At the DFT (r2SCAN) level, Dy2Ni2Sn (P4/mbm) shows a formation energy of -0.6 eV/atom.
At the DFT (r2SCAN) level, Pd6Te (R-3m) shows a formation energy of -0.1 eV/atom.
At the r2SCAN+U level, Ca2ZnFeSi4O12 (C2) shows a formation energy of -2.9 eV/atom.
According to DFT (r2SCAN), CuGeSiBAs4 (I-4) has a formation energy of 0.0 eV/atom.